Simulation summary

A F_O-F_O pair in low quartz (silica) (charge +1, spin 1/2, about C1 symmetry, nucleus: F with 2 Si at 1.68 to 1.86 Å, part of the defect, 4.56 Å from the atom with the most spin) was studied in r²SCAN on HSE06 geometries (remark: this charge is never the stable one; in a test radical the isotropic part was over 25% off the all-electron value), where its isotropic ¹⁹F hyperfine coupling a equals 15.9 MHz and its axial ¹⁹F hyperfine coupling b (A∥ = a + 2b) equals 2.25 MHz.